crystal, space group, case, method, remark, result
β-MoGe2, -, -, DFT (r2SCAN), -, B0 177 GPa
AgIn3P2Te2, "P-4m2, #115", -, DFT (r2SCAN), -, E_f -0.35 eV per atom
BaSnSb2(112) surface, "Pnma, #62", -, r2SCAN+rVV10, -, surface energy σ 0.50 J/m²
ErMnSi, "Pnma, #62", -, "r2SCAN, from the optical spectrum", -, free-carrier plasma frequency ωp 1.96 eV
La3NiGa10, "Pmmm, #47", -, anisotropic Eliashberg theory in r2SCAN, -, "superconducting transition temperature from anisotropic Eliashberg theory in r2SCAN, including any correction for spin-orbit coupling 0.8 K"
Cu2SnSe2S, "Cmc2_1, #36", -, DFT (r2SCAN), -, mass density 5.44 g/cm³; decomposition energy (negative if stable) 40 meV per atom; atomisation energy per atom 3.52 eV per atom
BaAl2Te4, P4/nbm, -, hybrid DFT (HSE06), -, theoretical band gap 2.26 eV
PaSc2Fe, Cmcm, "(023) surface, no spin", DFT (r2SCAN), -, work function Φ 3.59 eV
SbTe2, "P-3m1, #164", -, vdW-DF-cx, -, magnetic moment 0.00 μB/atom
Ag2CuTiO4, "P2/m, #10", -, r2SCAN+U, -, rigidity modulus 35 GPa; Young modulus 96 GPa
Ge5Te6, "R-3m, #166", -, DFT-PBEsol, -, mass density 6.50 g/cm³; decomposition energy (negative if stable) 6 meV per atom; density of states at the Fermi energy 0.54 per eV per atom
Ca2CdSb2, Pnma, "wavelength: 430, thickness: 400, diameter: 20, bias: 0.8, gap: HSE06, bands: semilocal, shift: 0.38", AMSET (on r2SCAN's bands), with an input set by hand, electron mobility in the photodiode 60.3 cm²/(V s); hole drift mobility in the photodiode 99.0 cm²/(V s)
HfSe3, "P2_1/m, #11", -, r2SCAN+rVV10, -, "phononic thermal conductivity κph parallel to the crystallographic a axis at 300 K from the BTE at the r2SCAN level 4.42 W m⁻¹ K⁻¹; lattice thermal conductivity along the b axis at 300 K (BTE, r2SCAN) 8.01 W m⁻¹ K⁻¹; r2SCAN BTE lattice thermal conductivity along c at 300 K 0.91 W m⁻¹ K⁻¹; phonon MFP at 50% of cumulative κL at 300 K from the Boltzmann transport equation with r2SCAN 37.6 nm; average LTC at 300 K excluding isotope scattering, from r2SCAN Boltzmann transport calculations 4.48 W m⁻¹ K⁻¹; four-phonon contribution to the total scattering rate of heat-carrying phonons at 300 K (BTE, r2SCAN) 12.2 %"
Mn3Co4Ga, "I4/mmm, #139", -, DFT (r2SCAN), -, E_f -0.16 eV per atom
Ba2P7Br, "P2_1/m, #11", -, "full matrix elements in PBEsol, on HSE06's bands", -, electron mobility μe (full matrix elements) 18 cm²/(V s); hole mobility μh (full matrix elements) 12 cm²/(V s)
TlBiSe2, "R-3m, #166", -, DFT (r2SCAN), -, rigidity modulus 22 GPa; Young modulus 55 GPa